Computed values

[HSE06] Pd13Te3 (No. 227), bromine dopant on a tellurium site (site 2 of 2), 1-in-6 replacement: substitution energy = 2.17 eV
[r2SCAN] Sc3CoCu2 (No. 123), (101) surface plane, 9.0 Å thick film: electronic DOS in a window of about ±0.2 eV centered on the Fermi energy = 0.781 states/eV per atom, spin polarization near the Fermi level = -0.03 %, largest on-site spin moment = 1.158 Bohr magnetons
[HISS] Sr2Cu4GeAs3 (P-4m2): electronic DOS in a window of about ±0.4 eV centered on the Fermi energy = 0.236 states/eV per atom
[GAM] HfZr2Se2Te4 (No. 8), nanosheet, layer number N = 1: calculated band gap = 0.00 eV
[PBEsol] Zr7CN6 (No. 12), neutral nitrogen-site vacancy (site 2 of 3), relative to the pure elements, supercell of 42 atoms: defect formation energy = 3.18 eV
[PBEsol] SrPtZn (Pnma): electronic DOS in a window of about ±0.4 eV centered on the Fermi energy = 0.347 states/eV per atom, modulus of rigidity (Hill average) = 30.76 GPa, VRH Young's modulus = 81.32 GPa, Poisson's ratio from the Hill-averaged bulk and shear moduli = 0.322, longitudinal wave velocity of the polycrystalline aggregate = 3.585 km/s, transverse wave speed cT in a polycrystalline solid = 1.837 km/s
[SCAN] Rb2NaMgF6 (No. 225), scandium dopant on a magnesium site, 1-in-4 replacement: electronic DOS in a window of about ±0.4 eV centered on the Fermi energy = 1.273 states/eV per atom
[LDA] beta-BeO, gold dopant on a beryllium site, 1-in-32 replacement: total spin magnetic moment of the cell = 0.999 Bohr magnetons, largest on-site spin moment = 0.464 Bohr magnetons